## MgIrF6 (R-3)
r2SCAN results
energy of formation: -2.48 eV per atom

## PuCoBaO₅ (C2/c, #15)
r2SCAN+U results
volume: 16.1 Å³ per atom

## RhPdO₄ (Fdd2, #43)
HSE06 results
calculated band gap: 0.00 eV

## MgNaSbS₃ (P2₁/m, #11)
r2SCAN+rVV10 results
nearest neighbours (Mg–S): 2.59 Å
nearest neighbours (Sb–S): 2.62 Å
nearest neighbours (Na–S): 2.75 Å

## KGe (I4₁/acd, #142)
r2SCAN results
mean electron mass: 0.38 electron masses

## Rh₂MgCa₈ (C2/m, #12)
r2SCAN results
volume: 31.6 Å³ per atom

## Sn₂Ba₃O₇ (Cmmm, #65)
HSE06 results
calculated band gap: 3.52 eV

## PtIr₂ (Immm, #71)
r2SCAN results
mean Bader basin volume (Ir): 14.5 Å³
mean Bader basin volume (Pt): 14.7 Å³